Computed values

optB88-vdW//rev-vdW-DF2 gives atomic H adsorbed on Si-terminated IrSi(011) (axes b < a < c) precovered with 10.2 H per nm² (1.57 nm² cell) (remark: the same calculation in rev-vdW-DF2 missed its lab check on clean surfaces) a ΔEf (vs. H2(g)) of -0.12 eV and a ΔE_ads relative to the clean surface (positive = weaker adsorption) of 0.17 eV.